Computed values

FeTeSe (#10)
functional: DFT-r2SCAN
remark: doubtful: the gap is so narrow that the bands may be crossed or inverted
calculated lowest direct bandgap: 0.423 eV

HfCs2Br5I (#107)
functional: DFT-HSE06
calculated VBM–CBM gap: 3.9 eV